amorphous SiO2 surface carrying 4.1 × 10¹⁴ OH/cm², band of the Si-O stretch of O bonded to Hf and Si (mixed with the bend of OH bonded to Hf and Si; the higher in wavenumber of 2 such; one mode per cell) at the reacting site after the step O-H* + O-Hf(OH)3* → (O)2Hf(OH)2* + H2O (earlier: HfCl4 binds at O-H and loses Cl as HCl, then H2O replaces the grafted group's Cl with OH, releasing HCl (three times)), computational cell 1.5 nm² in area by rev-vdW-DF2 (remark: not checked against measurements; one small patch, and a learned potential made the glass; the product may have lower forms) => IR intensity per cell from the dynamic dipole normal to the surface 120 km/mol
clean m-HfO2(-111), Sn atom (in C6H18N3Sn; bonded to 3 N, and to 2 O of the surface) of the adsorbed product of the step Sn(NMe2)4 → Sn(NMe2)3* + NMe2*, areal coverage of 0.76 per square nanometer by r2SCAN+rVV10 (remark: the product may have lower forms) => d_min(Sn–N) 2.03 Å, maximum Sn–N bond length 2.13 Å, minimum Sn–O bond distance to the substrate 1.98 Å, max. Sn-O bond length (adsorbate-substrate) 2.40 Å, vertical offset Δz from the highest non-H atom of the pre-adsorption surface 1.3 Å